First-principles data

hydroxylated wurtzite ZnO(0001), with 5.6 bridging OH per nm², reaction [C4H9S]* + HfCl4 → Cl* + [C4H9S]HfCl3* at a full inhibitor layer of butanethiol (bound by BuSH + OH* → C4H9S* + H2O; 5.5 per nm²), 1.44 nm² cell | rev-vdW-DF2//r²SCAN+rVV10 (remark: not checked against measurements; the polar slab has an unscreened field; the top may be a constrained point on the way into the layer; the top of the way in, as none of the reaction's own was located) | TS energy relative to separated reactants: 2.20 eV
clean W(110), reaction [C8H17S]* + HfCp(NMe2)3 → NMe2* + [C8H17S]Hf(C5H5)(NMe2)2 (HfCp(NMe2)3 = (cyclopentadienyl)tris(dimethylamido)hafnium) at a full inhibitor layer of 1-octanethiol (bound by OctSH → C8H17S* + ½ H2; 6.1 per nm²), 1.48 nm² cell | r²SCAN+rVV10 (remark: not checked against measurements; an inhibitor lifts off the surface, over an unknown barrier; from a constrained structure, not a true saddle) | TS energy relative to separated reactants: 9.69 eV | surface reaction barrier starting from the adsorbed state: 10.20 eV
OH-terminated amorphous SiO2 (4.1 OH nm⁻²), reaction O-H* + Cu(hfac)2 → O-Cu(hfac)* + Hhfac (Cu(hfac)2 = bis(hexafluoroacetylacetonato)copper) at a full inhibitor layer of (dimethylamino)trimethylsilane (bound by SiMe3(NMe2) + H* → SiC3H9* + C2H7N; 2.8 per nm²), 1.45 nm² cell | rev-vdW-DF2//r²SCAN+rVV10 (remark: not checked against measurements; one patch of a glass that a learned potential made; the slab has a lower form) | TS energy relative to separated reactants: 1.63 eV | increase in TS energy caused by the inhibitor, relative to the uninhibited surface, each at its best site: 1.80 eV | ΔE_r for forming the adsorbed products from the non-interacting reactants: 1.45 eV | reaction energy between isolated reactants and isolated products: 0.85 eV
clean Ru(0001), reaction Hf(NMe2)4 → Hf(NMe2)3* + NMe2* (Hf(NMe2)4 = tetrakis(dimethylamido)hafnium) at a full inhibitor layer of CF3C2H4SH (bound by CF3C2H4SH → C3H4SF3* + ½ H2; 5.7 per nm²), less one molecule per cell,, 1.57 nm² cell | rev-vdW-DF2//r²SCAN+rVV10 (remark: not checked against measurements; a surface atom is drawn up, over an unknown barrier; from a constrained structure, not a true saddle; the reference layer relaxed to a lower form) | TS energy relative to separated reactants: 6.35 eV | surface reaction barrier starting from the adsorbed state: 6.77 eV | increase in TS energy caused by the inhibitor, relative to the uninhibited surface, each at its best site: 8.90 eV
bare Cu(111), reaction Ru(EtCp)(NC4H4) → C11H12NRu* + H* (by C-H scission; Ru(EtCp)(NC4H4) = (ethylcyclopentadienyl)(pyrrolyl)ruthenium) at a full inhibitor layer of aniline (bound by aniline → C6H6N* + ½ H2; 5.4 per nm²), less one molecule per cell,, 1.48 nm² cell | r²SCAN+rVV10 (remark: not checked against measurements; the top may be a constrained point on the way into the layer) | TS energy relative to separated reactants: 1.69 eV | surface reaction barrier starting from the adsorbed state: 2.29 eV | increase in TS energy caused by the inhibitor, relative to the uninhibited surface, each at its best site: 1.71 eV
clean (100)-oriented TiN surface, reaction RuCpEt(CO)2 → Ru(C5H5)Et(CO)* + CO* (RuCpEt(CO)2 = dicarbonyl(cyclopentadienyl)(ethyl)ruthenium) at a full inhibitor layer of bis(dimethylamino)dimethylsilane (bound by SiMe2(NMe2)2 → SiC4H12N* + C2H6N*; 1.1 per nm²), less one molecule per cell,, 1.78 nm² cell | rev-vdW-DF2//r²SCAN+rVV10 (remark: not checked against measurements; an unconfirmed saddle; other bonds change too) | TS energy relative to separated reactants: -0.36 eV | surface reaction barrier starting from the adsorbed state: 0.45 eV | increase in TS energy caused by the inhibitor, relative to the uninhibited surface, each at its best site: -0.17 eV
OH-terminated amorphous HfO2 (6.7 OH nm⁻²), reaction O-H* + Hf(NMe2)4 → O-Hf(NMe2)3* + HNMe2 (Hf(NMe2)4 = tetrakis(dimethylamido)hafnium) at a full inhibitor layer of (3-aminopropyl)triethoxysilane (bound by APTES + H* → SiC7H18NO2* + C2H6O; 1.7 per nm²), less one molecule per cell,, 1.19 nm² cell | ωB97M-V//r²SCAN+rVV10 (remark: not checked against measurements; one patch of a glass that a learned potential made; the reference layer relaxed to a lower form) | TS energy relative to separated reactants: -1.18 eV | surface reaction barrier starting from the adsorbed state: 0.40 eV | increase in TS energy caused by the inhibitor, relative to the uninhibited surface, each at its best site: 0.95 eV | ΔE_r for forming the adsorbed products from the non-interacting reactants: -2.21 eV | reaction energy between isolated reactants and isolated products: -1.52 eV
hydroxylated hexagonal La2O3(0001) (10.0 OH/nm²), reaction MoO2Cl2 → MoO2Cl* + Cl* at a full inhibitor layer of butanethiol (bound by BuSH + OH* → C4H9S* + H2O; 5.8 per nm²), less one molecule per cell,, 1.20 nm² cell | r²SCAN+rVV10 (remark: not checked against measurements; the slab has a lower form; the surface has many forms, and lower ones may exist; the top may be a constrained point on the way into the layer; the top of the way in, as none of the reaction's own was located) | TS energy relative to separated reactants: -0.38 eV | increase in TS energy caused by the inhibitor, relative to the uninhibited surface, each at its best site: 2.67 eV
Cu2O(100) with a bridging OH density of 5.6 nm⁻², as a model of the native oxide on Cu, reaction O-[C6H11]* + Ru(EtCp)2 → O-Ru(EtCp)* + [C6H11]EtCp (Ru(EtCp)2 = bis(ethylcyclopentadienyl)ruthenium) at a full inhibitor layer of 3-hexyne (bound by hexyne + H* → C6H11*; 2.8 per nm²), less one molecule per cell,, 1.43 nm² cell | HSE06-D3(BJ)//r²SCAN+rVV10 (remark: not checked against measurements; from a constrained structure, not a true saddle) | TS energy relative to separated reactants: 3.46 eV | surface reaction barrier starting from the adsorbed state: 4.66 eV
bare Mo(110), reaction [C4H9S]* + InCp → C5H5* + [C4H9S]In (InCp = (cyclopentadienyl)indium) at a full inhibitor layer of butanethiol (bound by BuSH → C4H9S* + ½ H2; 5.9 per nm²), less one molecule per cell,, 1.54 nm² cell | r²SCAN+rVV10 (remark: not checked against measurements; from a constrained structure, not a true saddle) | TS energy relative to separated reactants: 0.10 eV | surface reaction barrier starting from the adsorbed state: 0.42 eV
amorphous Al2O3 with 7.2 OH per nm², reaction O-H* + ZnEt2 → O-ZnEt* + C2H6 (ZnEt2 = diethylzinc) at a full inhibitor layer of aniline (bound by aniline + OH* → C6H6N* + H2O; 4.5 per nm²), 1.11 nm² cell | optB88-vdW//r²SCAN+rVV10 (remark: not checked against measurements; one patch of a glass that a learned potential made; the slab has a lower form) | TS energy relative to separated reactants: 1.51 eV | surface reaction barrier starting from the adsorbed state: 2.10 eV | increase in TS energy caused by the inhibitor, relative to the uninhibited surface, each at its best site: 2.14 eV | ΔE_r for forming the adsorbed products from the non-interacting reactants: -1.10 eV | reaction energy between isolated reactants and isolated products: -0.79 eV
Si0.5Ge0.5(100):OH,H with OH on Si and H on Ge in each dimer, alternating sides along the row, reaction O-H* + MoF6 → O-MoF5* + HF, 1.22 nm² cell | HSE06-D3(BJ)//r²SCAN+rVV10 (remark: r2SCAN+rVV10 missed its lab check on barriers; one random arrangement of the alloy) | TS energy relative to separated reactants: -0.38 eV
clean Co(0001), reaction [C4H10O3P]* + HfCl4 → Cl* + [C4H10O3P]HfCl3* at a full inhibitor layer of butylphosphonic acid (bound by BuPO3H2 → PC4H10O3* + ½ H2; 5.4 per nm²), less one molecule per cell,, 1.47 nm² cell | rev-vdW-DF2//r²SCAN+rVV10 (remark: not checked against measurements; the top may be a constrained point on the way into the layer) | TS energy relative to separated reactants: 0.33 eV
hydroxylated monoclinic ZrO2(-111), with 4.5 bridging OH per nm², carrying the product of O-H* + Ru(dmpd)2 → O-Ru(dmpd)* + Hdmpd, reaction Ru(dmpd)* + H2 → RuH(dmpd)* + H* (with that H on an atom that held the fragment), 1.33 nm² cell | HSE06-D3(BJ)//r²SCAN+rVV10 (remark: not checked against measurements; the precursor's own reaction is doubtful) | TS energy relative to separated reactants: 0.35 eV | ΔE_r for forming the adsorbed products from the non-interacting reactants: -0.62 eV
clean C54-TiSi2(001) surface, reaction Ru(PhEt)(Et-chd) → C16H21Ru* + H* (by C-H scission, with further changes of bonds; Ru(PhEt)(Et-chd) = (1-ethyl-1,4-cyclohexadiene)(ethylbenzene)ruthenium), 1.57 nm² cell | r²SCAN+rVV10 (remark: this method missed its lab check on barriers; a lower path may exist; crowded by its periodic images; other bonds change too; the slab has a lower form) | TS energy relative to separated reactants: -2.69 eV
amorphous MoO3 with 4.1 OH/nm² (model of the native oxide on Mo), reaction O-H* + Ru(tmm)(CO)3 → O-Ru(CO)3(tmm·H)* (Ru(tmm)(CO)3 = tricarbonyl(trimethylenemethane)ruthenium) at a full inhibitor layer of pyridine (bound by pyridine → C5H4N* + H*; 2.0 per nm²), 1.46 nm² cell | rev-vdW-DF2//r²SCAN+rVV10 (remark: not checked against measurements; a structure isn't fully relaxed; from a constrained structure, not a true saddle; one patch of a glass that a learned potential made) | TS energy relative to separated reactants: 0.18 eV | surface reaction barrier starting from the adsorbed state: 0.92 eV | increase in TS energy caused by the inhibitor, relative to the uninhibited surface, each at its best site: -0.01 eV